Q: What does r2SCAN meta-GGA give for interstitial H in amorphous In-Ga-Zn oxide (In:Ga:Zn = 10:1:1) (mean over samples, Fermi level at the conduction band minimum, against ½H2) (remark: a learned potential made the glass; the activation energy is too high, to judge by measurements)?
A: The E_f + Em (lowest formation energy, long-range migration barrier), q = +1 is -0.41 eV.